DFT results

compound	space group	theory	average volume per atom [Å3/atom]
In2AlAs2Sb	Imm2, no. 44	PET-OMAD-S+D3(BJ) (machine-learned potential)	27.5